{"formula": "Pt₅PdP", "sg": "P4/mmm", "xc": "DFT (r2SCAN)", "field gradient Vzz (P) [×10²¹ V/m²]": 0.81, "field gradient's asymmetry (P)": 0.00}
{"formula": "Sc₂Gd₂BaO₇", "sg": "P4₂/mnm", "xc": "DFT (r2SCAN)", "electrons per atom (filled shells, Sc 3d)": 1.3, "band centre from the valence band top (filled shells, Sc 3d) [eV]": -2.22, "electrons per atom (filled shells, O 2p)": 5.0, "band centre from the valence band top (filled shells, O 2p) [eV]": -1.59}
{"formula": "Au₆MgCa", "sg": "P4/mmm", "xc": "DFT (r2SCAN)", "unscreened plasma energy of free electrons [eV]": 7.21, "least unscreened plasma energy over polarisations [eV]": 7.13, "plasmonic quality −ε1/ε2 at 633 nm": 2.1, "sunlight absorbed by an opaque piece [%]": 21, "daylight through a 10 nm film [%]": 44, "width of hyperbolic range [eV]": 0.00}
{"formula": "GaAuIrLa₂", "sg": "P2₁/m", "xc": "DFT (r2SCAN)", "elastic constant (C46) [GPa]": 5.3}
{"formula": "Hf4Au2CN", "sg": "P-3m1", "xc": "DFT (r2SCAN)", "wavelength (dip in reflectance) [nm]": 510, "reflectance (dip in reflectance) [%]": 39}
{"formula": "KMoB₂O₆", "sg": "R3̄", "xc": "hybrid DFT (HSE06)", "sizes of the largest moments within atomic spheres (Mo) [μB]": 0.54}
{"formula": "Ti₄InCuSe₈", "sg": "R3m", "xc": "r2SCAN shifted to the HSE06 gap", "onset of direct absorption at 10 per μm [eV]": 1.27, "direct absorption at 589 nm [per μm]": 37}
{"formula": "KGaSn2F8", "sg": "P-1", "xc": "hybrid DFT (HSE06)", "calculated band gap [eV]": 4.82}
{"formula": "SrY3Fe4O12", "sg": "Pm", "xc": "r2SCAN+U", "net moment [μB/atom]": 0.00}
{"formula": "Zn₃AgHf₈", "sg": "P4/mmm", "xc": "DFT (r2SCAN)", "mean Bader basin volume (Hf) [Å³]": 18.4, "mean Bader basin volume (Ag) [Å³]": 23.4, "mean Bader basin volume (Zn) [Å³]": 20.2}
{"formula": "Ag₂CuMg₅", "sg": "Pbam", "xc": "DFT (r2SCAN)", "resistivity times mean free path along worst axis [×10⁻¹⁶ Ω m²]": 13.5}
{"formula": "GaIr₃La₂Si₄", "sg": "P4̄m2", "xc": "DFT (r2SCAN)", "elastic constant (C11) [GPa]": 210, "elastic constant (C12) [GPa]": 107, "elastic constant (C13) [GPa]": 126, "elastic constant (C33) [GPa]": 229, "elastic constant (C44) [GPa]": 52.6, "elastic constant (C66) [GPa]": 19.7}
{"formula": "TeSe₂", "sg": "C2", "xc": "r2SCAN+rVV10", "energy above hull [meV/atom]": 0.0, "cohesive energy [eV/atom]": 2.65, "density [g/cm³]": 5.48, "formation energy with spin-orbit coupling [eV/atom]": -0.015}
{"formula": "VCrLa₂S₆", "sg": "P2₁/c", "xc": "DFT (r2SCAN)", "electron mass (along b) [m_e]": 2.0, "electron mass (at 5° from c) [m_e]": 2.3, "electron mass (at 5° from the normal to the bc plane) [m_e]": 12}
{"formula": "γ-Al₁₂Mg₁₇", "xc": "DFT (r2SCAN)", "unscreened plasma energy of free electrons [eV]": 4.52, "lowest plasmon [eV]": 13.12, "plasmonic quality −ε1/ε2 at 633 nm": 1.4, "sunlight absorbed by an opaque piece [%]": 17, "daylight through a 10 nm film [%]": 12, "mean interband ε2 from 800 to 2500 nm": 95}
{"formula": "In₃Ni₂La₃", "sg": "P6̄2m", "xc": "DFT (r2SCAN)", "reflectance (450 nm) [%]": 51, "reflectance (550 nm) [%]": 55, "reflectance (633 nm) [%]": 57, "reflectance (650 nm) [%]": 58}